Calculated properties

Q: What does optB88-vdW give for the (10-10) surface of BaRh2In (space group P63/mmc) (4.0 Å film) (remark: doubtful: it includes the strain energy of another functional's geometry)?
A: The surface energy is 1.33 J/m2.

Task: estimate the EAM (force field) result for MoPd2(100) surface (space group Cmcm, #63) (16.4 Å slab).
Answer: surface energy 1.50 J/m2

Q: What does PBEsol give for Au5BiS4(100) surface (space group P-1, #2) (12.1 Å slab)?
A: The surface energy is 0.25 J/m2.

Task: estimate the r2SCAN result for Co3Ni(100) surface (space group Pmmn, #59) (11.9 Å slab).
Answer: surface energy 2.33 J/m2

Task: estimate the HSEsol result for Y5PtS4(100) surface (space group I4/mmm, #139) (7.8 Å slab) (remark: doubtful: it includes the strain energy of another functional's geometry).
Answer: surface energy 1.28 J/m2

Task: estimate the SCAN+rVV10 result for VMo6(0001) surface (space group R-3m, #166) (12.6 Å slab) (remark: doubtful: it includes the strain energy of another functional's geometry).
Answer: surface energy 3.52 J/m2

Q: What does SevenNet-l3i5 (machine-learned potential) give for the (100) surface of TaIr8 (space group I4/mmm) (8.2 Å film)?
A: The surface energy is 2.75 J/m2.

Task: estimate the PBEsol result for the (100) surface of YZnSn2 (space group P4/nmm) (8.6 Å film).
Answer: surface energy 1.02 J/m2

Q: What does EAM (force field) give for the (100) surface of Ti5MoCu2 (space group I4/mmm) (11.1 Å film)?
A: The surface energy is 1.56 J/m2.

Task: estimate the SevenNet-l3i5 (machine-learned potential) result for Fe4B3(001) surface (space group C2/c, #15) (3.7 Å slab).
Answer: surface energy 3.24 J/m2

Q: What does LDA give for Mo(001) surface (space group Pm-3n, #223) (5.6 Å slab) (remark: doubtful: it includes the strain energy of another functional's geometry)?
A: The surface energy is 3.40 J/m2.
Experimentally, Mo (phase not stated) has a mean surface energy of 2.63 J/m² (at melting point, in vacuum, zero creep).

Q: What does PBEsol+U give for the (010) surface of Ca2MnO4 (space group Pbam) (9.2 Å film) (remark: doubtful: it includes the strain energy of another functional's geometry)?
A: The surface energy is 1.78 J/m2.

Q: What does PBEsol give for the (100) surface of Ba3GeO (space group Pnma) (15.1 Å film)?
A: The surface energy is 0.45 J/m2.

Q: What does PET-OMat-S (machine-learned potential) give for TiNb2Mo3(110) surface (space group P4/mmm, #123) (9.0 Å slab)?
A: The surface energy is 2.31 J/m2.

Q: What does MACE-MPA-0 (machine-learned potential) give for the (100) surface of PtPd6Au2 (space group C2/m) (16.7 Å film)?
A: The surface energy is 1.46 J/m2.

Q: What does HSE06 give for ordered Hf0.5Zr0.5Ga(001) surface (space group I-4m2, #119) (10.1 Å slab) (remark: doubtful: it includes the strain energy of another functional's geometry)?
A: The surface energy is 1.59 J/m2.